Simulation summary

[LC-ωPBE] Zn4SiGe3O12 (space group R3, rhombohedral) (remark: doubtful: it includes the strain energy of another functional's geometry): energy of mixing ΔE_mix (reference states: ZnGeO3 and ZnSiO3, both in space group R3c) = 5.163 meV atom⁻¹